Simulation summary

| Crystal | Symmetry | Theory | Heat of formation [eV per atom] |
|---|---|---|---|
| Fe2SiP | P21 | DFT (r2SCAN) | -0.2 |